Task: estimate the r2SCAN meta-GGA result for InGaZnO₄ (R3m) containing 1.4×10²¹ cm⁻³ of Mn_Zn defects (11.1% of Zn sites) (crystalline, Ga and Zn in distinct layers, ordered neutral dopants, lattice constants fixed at pristine r2SCAN values, SOC neglected) (remark: not checked against measurements; the valence band edge is ill-defined).
Answer: computed mean energy of the third-lowest majority-spin Mn d level in the gap (above the valence band edge) 1.65 eV, computed bottom of the third-lowest majority-spin Mn d level in the gap (above the valence band edge) 1.60 eV, computed top of the third-lowest majority-spin Mn d level in the gap (above the valence band edge) 1.67 eV, filling of the third-lowest majority-spin Mn d level in the gap 98 % and share on Mn of the third-lowest majority-spin Mn d level in the gap 70 %